compound; symmetry; case; theory; result
Rb4Se3S; P3m1; -; PBE0; frequency of the lowest Γ-point optical mode (negative values denote imaginary frequencies) 35.47 cm-1
ordered Sn0.125Ge0.125Si0.75; Pmm2; at 1 GPa; DFT-PBEsol; frequency of the lowest Γ-point optical mode (negative values denote imaginary frequencies) 67.05 cm-1
NbRhIr2; P4/mmm; on the lattice of NbRhCo2; DFT-HSE06; frequency of the lowest Γ-point optical mode (negative values denote imaginary frequencies) 194.8 cm-1
ordered CdSnP1.5Sb0.5; C2; (010)-plane biaxial strain: +4.5%, cell clamped out of plane; DFT-r2SCAN; frequency of the lowest Γ-point optical mode (negative values denote imaginary frequencies) 54.00 cm-1
Mg3Ti2Ru; P4/mmm; -; PET-OMat-S (machine-learned potential); frequency of the lowest Γ-point optical mode (negative values denote imaginary frequencies) 79.14 cm-1
FrInO2; I-42d; uniaxial [100] strain of -2%; DFT-PBEsol; "frequency of the lowest Γ-point optical mode (negative values denote imaginary frequencies) 56.68 cm-1; ε∞ (isotropic average) 4.200; n∞ (orientational average) 2.049"
ZrIn3; I4/mmm; under biaxial strain of +2.4% in the (001) plane; DFT-r2SCAN; frequency of the lowest Γ-point optical mode (negative values denote imaginary frequencies) 74.43 cm-1
Ca3Bi2; P-3m1; -; DFT-PBEsol; "frequency of the lowest Γ-point optical mode (negative values denote imaginary frequencies) 60.11 cm-1; average κL at 300 K 1.873 W/m-K; lattice thermal conductivity perpendicular to the c axis at 300 K 1.909 W/m-K; c-axis phonon thermal conductivity κph at T = 300 K 1.800 W/m-K; directionally averaged lattice thermal conductivity at 300 K without isotope scattering 1.881 W/m-K"